formula	symmetry	method	formation enthalpy [eV atom⁻¹]	measured
Bi2 Te3	R-3m	HSE06+D3	-0.26	formation enthalpy = -77.4 kJ/mol (298 K)
Be1 Ta1	Cmcm	r2SCAN	-0.21	-
O5 Ti4	I4/m	r2SCAN+U	-2.90	-
Al1 Gd3 O1	Pm-3m	r2SCAN+rVV10	-1.47	-
Cr3 Mg2 S8 Y1	R-3m	r2SCAN	-1.43	-
Mo8 Nb1 W2	C2/m	r2SCAN	-0.04	-
N2 O1 Ti1 Zn2	Cmc2<sub>1</sub>	r2SCAN	-1.25	-
Ge1 Se2	P-3m1	optB88-vdW	-0.11	Ge1 Se2 (phase not stated): formation enthalpy = -93.2 kJ/mol (single crystal, 298.15 K, mean of two discrepant calorimetric methods, uncertainty 12 kJ/mol, fluorine combustion)